Compound, Symmetry, Case, Theory, Remark, Result
Co2Sn4Zn, No. 166, "(10-11) slab, film 10.8 angstroms in thickness", r2SCAN+rVV10, -, average DOS within approximately ±0.2 eV of the Fermi level 0.651 states/eV per atom
LiFeCl4, I-4, "(100) surface, 5.6 Å film", r2SCAN meta-GGA, -, valence band maximum below the vacuum level 8.1 eV
Ir3Ru, No. 221, "(111) slab, film 11.0 angstroms in thickness", DFT (PBEsol), -, work function Φ 5.5 eV
Ge2STe2, No. 36, "(100) slab, film 7.7 angstroms in thickness", DFT-LDA, doubtful: it includes the strain energy of another functional's geometry, surface energy σ 0.4 J/m²